Calculated properties

LAK on r2SCAN geometries predicts that an O atom (neighbours Ga at 1.81 Å (which has 3 O), Zn at 1.91 Å (4 O), In at 2.08 Å (5 O); 3.01 Å from the defect) at an O vacancy (charge +1; the missing O was bonded to 1 In and 2 Ga; nearest metals In at 1.8 Å, Ga at 1.8 Å, Ga at 2.8 Å, Ga at 3.2 Å and Zn at 3.6 Å) in amorphous InGaZnO4 of low density (4.75 g/cm³) (remark: not checked against measurements; a learned potential made the glass; this form is never the stable one in HSE06) has a ¹⁷O isotropic hyperfine coupling constant of -41.2 MHz, a smallest-magnitude principal value of the ¹⁷O hyperfine tensor of -31.1 MHz, a principal value of A(¹⁷O) with the second-largest magnitude of -31.5 MHz and a principal ¹⁷O HFCC (largest in magnitude) of -61.2 MHz.